Computed values

crystal, space group, system, theory, result
CaScSb, I4/mmm, (001) surface, the study of adsorption in BEEF-vdW (on RPBE's structures), Bayesian error estimate σ for the adsorption energy of oxygen (BEEF-vdW) 0.67 eV
Pd6ZnBi, P4/mmm, (112) surface plane, the study of adsorption in BEEF-vdW (on RPBE's structures), Bayesian error estimate σ for the adsorption energy of oxygen (BEEF-vdW) 0.24 eV; BEEF-vdW uncertainty in the adsorption energy of CO 0.21 eV; standard deviation of E_ads(O) − E_ads(CO) over the BEEF-vdW ensemble 0.33 eV
ScTiSb, P4/nmm, (001) surface plane, the study of adsorption in BEEF-vdW (on RPBE's structures), Bayesian error estimate σ for the adsorption energy of oxygen (BEEF-vdW) 0.47 eV
ZnSnBiAs, R3m, (01-12) surface plane, the study of adsorption in BEEF-vdW (on RPBE's structures), Bayesian error estimate σ for the adsorption energy of oxygen (BEEF-vdW) 0.18 eV
Hf6NiSb2, P-62m, "(10-10) surface plane, slab: large", the study of adsorption in BEEF-vdW (on RPBE's structures), Bayesian error estimate σ for the adsorption energy of oxygen (BEEF-vdW) 0.33 eV
TaPt2, Cmcm, (001) surface plane, the study of adsorption in BEEF-vdW (on RPBE's structures), Bayesian error estimate σ for the adsorption energy of oxygen (BEEF-vdW) 0.27 eV
alpha-TiPt, -, (001) surface plane, the study of adsorption in BEEF-vdW (on RPBE's structures), Bayesian error estimate σ for the adsorption energy of oxygen (BEEF-vdW) 0.22 eV
Hf5Pt, P4/mmm, "(103) surface plane, slab: large", the study of adsorption in BEEF-vdW (on RPBE's structures), Bayesian error estimate σ for the adsorption energy of oxygen (BEEF-vdW) 0.24 eV
WCr, Cmmm, (010) surface plane, the study of adsorption in BEEF-vdW (on RPBE's structures), Bayesian error estimate σ for the adsorption energy of oxygen (BEEF-vdW) 0.18 eV; Bayesian error estimate σ for the adsorption energy of nitrogen (BEEF-vdW) 0.22 eV; BEEF-vdW ensemble uncertainty in the adsorption energy difference between N and O 0.28 eV
hexagonal Laves phase ScOs2, -, (10-12) surface plane, the study of adsorption in BEEF-vdW (on RPBE's structures), Bayesian error estimate σ for the adsorption energy of oxygen (BEEF-vdW) 0.25 eV; Bayesian error estimate σ for the adsorption energy of nitrogen (BEEF-vdW) 0.17 eV; BEEF-vdW ensemble uncertainty in the adsorption energy difference between N and O 0.34 eV
B2 MnNi, Pm-3m, (110) surface, the study of adsorption in BEEF-vdW (on RPBE's structures), Bayesian error estimate σ for the adsorption energy of oxygen (BEEF-vdW) 0.24 eV
Sr2Cu3O5, Cmmm, (111) surface plane, the study of adsorption in BEEF-vdW (on RPBE's structures), Bayesian error estimate σ for the adsorption energy of oxygen (BEEF-vdW) 0.27 eV; BEEF-vdW uncertainty in the adsorption energy of OH 0.38 eV; standard deviation of E_ads(O) − E_ads(OH) over the BEEF-vdW ensemble 0.28 eV